Calculated properties

a shorted capacitor of tetragonal (P4mm) PbZr0.5Ti0.5O3 (001) between V(001) electrodes, 16 cation planes thick, ending in (Zr,Ti)O2 below and PbO above, ordered alloy, bcc V strained to fit the film, single domain, polarized away from the top interface, planes counted from the interface that the polarization points away from | r²SCAN+rVV10 (remark: not checked against measurements; the electrode is strained by up to 5.3%; an interface reacted) | cation–anion polar displacement along the film normal in cation plane 13 0.41 Å | cation–anion polar displacement along the film normal in cation plane 14 0.29 Å | cation–anion polar displacement along the film normal in cation plane 15 0.43 Å | cation–anion polar displacement along the film normal in cation plane 16 0.14 Å